First-principles data

Pca2₁ Hf0.25Zr0.75O2 with 6.25% La on cation sites, compensated by vacancies on 1.56% of O sites, stress-free, one quasi-random Zr23Hf7La2O63 cell
functional: r²SCAN+rVV10
average Z*_Born(La): 4.31 e
average Z*_Born(Zr): 5.33 e
average Z*_Born(Hf): 5.23 e
average Z*_Born(O): -2.66 e